Simulation summary

According to DFT-PBEsol, Ca5As3H (P63/mcm) has a mean electron effective mass of 0.91 m_e.